We ran diffusion Monte Carlo on cohesion (with LDA's fixed nodes, against r2SCAN+rVV10) on MgTe (F-43m) and found that its correction by diffusion Monte Carlo to the cohesive energy is -0.10 eV per atom.
When ordered AlAs₀.₅P₀.₅ (P4̄m2) is calculated with diffusion Monte Carlo on cohesion (with LDA's fixed nodes, against r2SCAN+rVV10), the correction by diffusion Monte Carlo to the cohesive energy is -0.18 eV per atom.
We ran diffusion Monte Carlo on cohesion (with LDA's fixed nodes, against r2SCAN) on LiSrPO4 (P61) and found that its correction by diffusion Monte Carlo to the cohesive energy is -0.05 eV per atom.
When BaAl₂As₂O₇ (R32) is calculated with diffusion Monte Carlo on cohesion (with LDA's fixed nodes, against r2SCAN), the correction by diffusion Monte Carlo to the cohesive energy is 0.00 eV per atom.
When Ca₄AsI₅ (C2/m) is calculated with diffusion Monte Carlo on cohesion (with LDA's fixed nodes, against r2SCAN), the correction by diffusion Monte Carlo to the cohesive energy is 0.00 eV per atom.
When AlPO₄ (P2₁) is calculated with diffusion Monte Carlo on cohesion (with LDA's fixed nodes, against r2SCAN), the correction by diffusion Monte Carlo to the cohesive energy is -0.01 eV per atom.
We ran diffusion Monte Carlo on cohesion (with LDA's fixed nodes, against r2SCAN) on BaSe₂O₅ (P2₁/c) and found that its correction by diffusion Monte Carlo to the cohesive energy is -0.12 eV per atom.
We ran diffusion Monte Carlo on cohesion (with LDA's fixed nodes, against r2SCAN) on Sr2Ca2Sb2O (I4/mmm) and found that its correction by diffusion Monte Carlo to the cohesive energy is -0.15 eV per atom.
We ran diffusion Monte Carlo on cohesion (with LDA's fixed nodes, against r2SCAN+rVV10) on NaBeAsO₄ (I4̄) and found that its correction by diffusion Monte Carlo to the cohesive energy is -0.10 eV per atom.
When the scandium selenide ScSe₅ (P1̄) is calculated with diffusion Monte Carlo on cohesion (with LDA's fixed nodes, against r2SCAN), the correction by diffusion Monte Carlo to the cohesive energy is -0.07 eV per atom.
We ran diffusion Monte Carlo on cohesion (with LDA's fixed nodes, against r2SCAN) on Sr₃B₂S₆ (C2/c) and found that its correction by diffusion Monte Carlo to the cohesive energy is -0.09 eV per atom.
We ran diffusion Monte Carlo on cohesion (with LDA's fixed nodes, against r2SCAN) on ZnSc2O4 (Fd-3m) and found that its correction by diffusion Monte Carlo to the cohesive energy is -0.19 eV per atom.